Calculated properties

rock-salt ZrN, vacant Zr site
functional: r²SCAN
remark: not checked against measurements
defect relaxation volume: -3.2 Å^3
biaxial strain coefficient of the formation energy, (001) plane, tensile strain positive: 82 meV/%
strain derivative of the defect formation energy under uniaxial tension along [100]: 34 meV/%

HfZrO4 in Pc, interstitial N, polar orthorhombic phase, Hf and Zr in alternate (001) planes, charge -2, spin 1/2, about C1 symmetry, nucleus: O with 2 Zr at 2.03 to 2.61 Å and 2 Hf at 2.08 to 2.15 Å, 2.55 Å from the atom with the most spin
functional: PBEsol on HSE06 geometries
remark: this charge is never the stable one; the sign means little, as η is near 1
CQ(¹⁷O): 0.58 MHz

bond scission of adsorbed AlCl3 that gives AlCl2* and Cl* on tungsten (110)
functional: r²SCAN+rVV10//rev-vdW-DF2
remark: this method puts whole depositions too far uphill; a pose with a barely broken bond is lower
ΔE_rxn (species adsorbed separately): -0.37 eV

amorphous InGaZnO4, In atom (neighbours O at 2.13, 2.17, 2.19, 2.20 and 2.26 Å; H at 1.97 Å; nearest metal Zn at 3.14 Å; 1.97 Å from the defect) at an O vacancy holding one H (charge +1; as H on metal; the missing O was bonded to 3 In and 1 Ga; nearest metals In at 2.1 Å, In at 2.2 Å, Ga at 2.3 Å, In at 2.3 Å and Ga at 3.3 Å)
functional: r²SCAN
remark: such values missed their lab check, which had only other elements; a learned potential made the glass
¹¹⁵In NQCC (C_Q): -111 MHz
asymmetry parameter η of the electric field gradient tensor: 0.18

2H-WSe2, interstitial Pt atom, each chemical potential set to the energy per atom of the pure element
functional: HSE06
remark: a lower state may be missing; a hybrid suits this metal reservoir poorly; not checked against measurements
E_form (EF at midgap): 2.02 eV
ground-state defect charge for EF − EV = Eg/2: 0.00 e
defect formation energy of the 0 charge state for EF at the valence band edge: 2.02 eV

Hf(NMe2)4 adsorbed on a free monolayer of MoS2, coverage 0.72 per nm², intact
functional: r²SCAN+rVV10
d_min(Hf_ads-S_surf): 3.43 Å
maximum change in Hf–N bond length upon adsorption: 0.027 Å

the reaction Ru(dmbd)* + O* → Ru(CH3C(CH)C(CH2)CH3)* + OH* on Ru(10-15), dmbd: 2,3-dimethylbutadiene
functional: RPBE//rev-vdW-DF2
ETS − EIS, with the reactants adsorbed separately as the initial state: 1.46 eV

H-capped silicon (100)-(2×1) surface, one H on each atom of the dimers, reaction SiH2I2 → SiH2I* + I* (opening one of the surface's Si-Si bonds), surface cell area 1.18 nm²
functional: optB88-vdW//r²SCAN+rVV10
remark: not checked against measurements
reaction energy from the separated reactants to the adsorbed products: -0.48 eV

H-Ge(100) surface (2×1, 1 H on each dimer atom), etch step (*Ge)2(*GeH)GeH + CF2(g) → (*Ge)2GeH-CF2-*GeH (CF2 inserting into the Ge-Ge dimer bond), cell area 1.28 nm²
functional: r²SCAN+rVV10
remark: so low a frequency is only rough
TS imaginary frequency (lower bound): 151 1/cm

isolated neutral Br–Ta atom pair, lowest potential curve found, separated-atom asymptote set to zero
functional: scalar-relativistic LDA
remark: not checked against measurements
potential energy of interaction with the atoms 0.35 Å apart: 8718.7 eV
potential energy of interaction with the atoms 0.4 Å apart: 5939.1 eV
potential energy of interaction with the atoms 0.45 Å apart: 4182.8 eV
potential energy of interaction with the atoms 0.5 Å apart: 3003.5 eV
potential energy of interaction with the atoms 0.6 Å apart: 1570.3 eV
potential energy of interaction with the atoms 0.7 Å apart: 870.7 eV

Rh adatom on O/Rh(211) at a precoverage of 7.5 O per nm², supercell area of 1.07 nm²
functional: optB88-vdW//rev-vdW-DF2
remark: the same calculation in rev-vdW-DF2 missed its lab check on clean surfaces
E_f vs. bulk Rh: 0.64 eV
shift in adsorption energy vs. the clean surface (positive if weaker): 0.26 eV

CoSi2 in Fm-3m, freestanding 1.23-nm-thick (111)-oriented thin film, 12-atomic-layer slab, both surfaces Si-terminated, unrelaxed spacing of 0.77 Å to the subsurface Co layer, ordered H adlayer (8.2 atoms/nm²) on the top surface, T = 300 K, transport along [10-1]
functional: r²SCAN
remark: not checked against measurements
ballistic electrical conductance per unit transverse length: 11.2 G₀/nm
specific ballistic conductance Gb/A: 0.707 ×10¹⁵ S/m²
ballistic conductance per unit area normalised by its bulk value: 0.885
fraction of bulk conductivity at the same constant scattering time: 0.686
G_bal/G_bal,clean along the same crystal direction: 0.827

bare platinum(111), MoCl5 adsorbed on a full inhibitor layer of aniline (bound by aniline → aniline*; 1.8 per nm²), less one molecule per cell,, surface cell area 1.67 nm²
functional: rev-vdW-DF2//r²SCAN+rVV10
remark: not checked against measurements
energy of molecular adsorption, with negative values meaning bound: -2.96 eV

ZrF4 in its bulk form in C2/c, etch reaction ZrF4(s) + 3 Hacac(g) → ZrF(acac)3(g) + 3 HF(g)
functional: ωB97M-V//r²SCAN+rVV10
remark: only r2SCAN+rVV10 has a lab check's verdict
ΔE_overall per atom removed: 2.20 eV

splitting of CCHCHCC* into co-products CHCC* and CHC* on the (110) face of molybdenum
functional: rev-vdW-DF2
remark: this method missed its lab check
transition-state energy relative to the adsorbed reactant: 1.07 eV

the Al-rich antiphase boundary on (1 0 0) with displacement vector 1/2[1 -1 1] in CsCl-type RuAl
functional: r²SCAN
radius of the largest sphere containing no nuclei: 1.71 Å

O vacancy decorated with 2 H near the interface of amorphous SiO2 on amorphous InGaZnO4 (model no. 2), at a depth of 1.3 Å in amorphous InGaZnO4 from interface 2
functional: HISS
remark: one site in one model; one charge is only metastable; the passivant doesn't stay bonded at the defect; the same calculation in HSE06 missed its lab check
(+2/+1) charge transition level above the VBM of amorphous InGaZnO4: 5.40 eV

TiSi2 in Fddd, C54 structure, axes b < a < c, in compression along [001], other stresses relaxed
functional: PBEsol
remark: not checked against measurements; in r2SCAN an instability sets in before the peak
first-peak true compressive stress of the perfect crystal: 85.1 GPa
engineering compression strain ε_peak corresponding to the peak stress: 16.6 %

gas-phase abstraction Ni(EtCp)2 + OH → Ni(cyclo[C(CHCH3)CHCHCHCH])(EtCp) + H2O
functional: transition-state theory with Eckart tunneling on ωB97M-V//ωB97X-D3(BJ)
remark: not checked against measurements; overstated, as the saddle lies below the reactants
log10 of the high-pressure-limit rate constant (cm³ molecule⁻¹ s⁻¹) at 100 °C: -13.9
log10 of the high-pressure-limit rate constant (cm³ molecule⁻¹ s⁻¹) at 200 °C: -14.0
log10 of the high-pressure-limit rate constant (cm³ molecule⁻¹ s⁻¹) at 300 °C: -14.0
log10 of the high-pressure-limit rate constant (cm³ molecule⁻¹ s⁻¹) at 400 °C: -14.0

uncharged 180° domain wall in an SnS-type monolayer of SnTe, started on a row with an upper metal, two walls per 10 cells
functional: r²SCAN+rVV10
remark: not checked against measurements; the walls overlap; the wall may be at a saddle, and functionals differ widely
σDW (negative if stripe domains are more stable): 15.64 meV/Å
max. polar off-centering between DWs divided by the monodomain value: 0.63

gas-phase ion-pair formation e⁻ + SiMeBr3 → SiBr3⁻ + CH3⁺ + e⁻
functional: PBE0-D3(BJ)//ωB97X-D3(BJ)
remark: not checked against measurements
reaction threshold energy from thermochemistry at 0 K: 10.70 eV

migration of the N atom deeper into Cu at its (111) surface, 2.0 N nm⁻², initial state: lowest-energy site ≤ 2.15 Å deep, final state: lowest-energy site 2.15–4.3 Å deep
functional: r²SCAN+rVV10 on rescaled rev-vdW-DF2 geometries
overall ΔE‡ (no ZPE correction): 1.90 eV

gas-phase reaction Mg(tBu)Cl → MgCl + tBu
functional: PBE0-D3(BJ)
remark: not checked against measurements
bond dissociation enthalpy at 298 K: 180.7 kJ/mol
reaction entropy ΔSr (298 K, 1 bar): 172 J/(mol K)

dissociation of adsorbed CH3CH2CH2CH3 into adsorbed CH3CH2CH2CH2 and adsorbed H on the Ru/Si-terminated (110) surface of CsCl-type RuSi
functional: harmonic transition-state theory on r²SCAN+rVV10//rev-vdW-DF2
remark: the same calculation in rev-vdW-DF2 missed its lab check on barriers
base-10 logarithm of the forward reaction rate constant in s⁻¹ at 200 °C: 1.6
base-10 logarithm of the forward reaction rate constant in s⁻¹ at 300 °C: 3.4
base-10 logarithm of the forward reaction rate constant in s⁻¹ at 400 °C: 4.7
log10 of the site-normalized backward rate constant in s⁻¹ at unit coverages, 300 °C: 8.0
log₁₀ of the surface reaction probability per collision from the gas phase at 300 °C: -7.8

L12 TiPd3, geometry optimized at the r²SCAN level
functional: HSE06 + Boltzmann transport with a constant mean free path
remark: the same calculation in r2SCAN missed its lab check; the mean Hall coefficient's sign depends on the scattering that is assumed
low-field ordinary Hall constant at 295 K (positive if hole-like): -12.1 ×10⁻¹⁰ m³/C

gas-phase dissociative electron attachment e⁻ + GaMe(SMe) → Ga(SMe) + CH3⁻
functional: CCSD(T)//ωB97X-D3(BJ)
remark: not checked against measurements
reaction threshold energy from thermochemistry at 0 K: 1.10 eV

oxygen atom at a regular site near the amorphous HfO2/amorphous InGaZn4O7 interface, 6.6 Å into the amorphous InGaZn4O7 from interface 2, total charge +1, reaction: O-H → H on another O, sought towards the channel's middle
functional: r²SCAN
remark: one path at one site in one model; only H's modes are counted; not checked against measurements
ZPE correction to the forward barrier (H): -0.138 eV
change in forward barrier height due to zero-point energy, deuterated: -0.097 eV
zero-point shift of the backward barrier, protium: -0.149 eV
ΔZPE of the reverse barrier with deuterium: -0.106 eV
ZPE correction to the reaction energy (H): 0.012 eV
zero-point energy correction to the reaction energy, with deuterium: 0.008 eV

dehydrated a-SiO2 (strained, exposed Si sites, 1.4 free OH nm⁻²), intact adsorbed BuPO3H2, at a coverage of 0.69/nm²
functional: r²SCAN on r²SCAN+rVV10 geometries
remark: one small patch, and a learned potential made the glass; the surface is metastable, as it has a lower form; at best metastable, as a reacted form is lower
change in vacuum level on adsorption (after minus before): -0.83 eV

In2O3 in the amorphous state, O atom (bonded to 4 In; 2.92 Å from the defect) at interstitial H (charge -1; as H on metal; nearest metals In at 1.9 Å, In at 2.0 Å, In at 2.9 Å, In at 3.0 Å and In at 3.2 Å)
functional: r²SCAN
remark: such values missed their lab check; a learned potential made the glass; usually not the lowest form at this charge
nuclear quadrupole coupling constant C_Q of ¹⁷O: -1.90 MHz
asymmetry parameter η of the electric field gradient tensor: 0.73

gas-phase dissociative ionization e⁻ + LaMe2 → LaMe⁺ + CH3 + 2 e⁻
functional: r²SCAN-D4//ωB97X-D3(BJ)
remark: not checked against measurements
reaction threshold energy from thermochemistry at 0 K: 7.81 eV

the reaction CH3CH2CH3* → CH3CHCH3* + H* on Al-terminated Al3Ti(110)
functional: RPBE//rev-vdW-DF2
transition-state energy referenced to the vapor-phase reactant: 1.95 eV

H interstitial near the amorphous Al2O3/amorphous In3GaZn2O8 interface, 0.5 Å inside a-In3GaZn2O8 from interface 1, coordinated by 1 O (q = +1) or by 1 In and 1 Zn (q = -1)
functional: HSE06
remark: one site in one model; one charge is only metastable; its depth differs with its charge; this method missed its lab check; includes rebonding
mass-weighted atomic displacement on charge capture or emission, ΔQ (+1/-1): 11.2 amu^½ Å